| compound | space group | functional | frequency of the strongest IR mode [1/cm] | IR intensity of the most intense mode [km/mol] | sum of infrared (IR) band intensities [km/mol] | frequency of the highest polar LO mode [1/cm] |
|---|---|---|---|---|---|---|
| trigonal BaTaSbO6 | P-31c | r2SCAN meta-GGA | 458 | 3161 | 7234 | 690 |
| monoclinic MnS6F2 | C2/m | r2SCAN+rVV10 and HSE06 | 232 | 467 | 1332 | 473 |
| trigonal CaInGaF6 | P312 | r2SCAN meta-GGA | 359 | 730 | 2408 | 513 |
| Mo8O23 | P2/c | r2SCAN+U and PBEsol+U | 657 | 14926 | 61766 | 1011 |
| tetragonal Pr2Be2GeO7 | P-421m | r2SCAN meta-GGA | 537 | 1510 | 9291 | 1005 |
| orthorhombic K2S3O6 | Pnma | r2SCAN meta-GGA | 1228 | 831 | 3959 | 1271 |
| LiAlO2 | I41/amd | r2SCAN meta-GGA | 416 | 1511 | 2869 | 860 |
| tetragonal KAgF4 | I4/mcm | r2SCAN meta-GGA | 583 | 305 | 821 | 630 |
| orthorhombic Sn3O4 | Pbam | r2SCAN meta-GGA | 352 | 1853 | 5368 | 611 |
| tetragonal CsPb2Cl5 | - | r2SCAN+rVV10 and r2SCAN | 86 | 736 | 1486 | 221 |
| Rb2Zr(IO3)6 | R-3 | r2SCAN meta-GGA | 662 | 9051 | 21181 | 833 |
| Co2Te3O8 | C2/c | r2SCAN+U and PBEsol+U | 680 | 1140 | 9438 | 749 |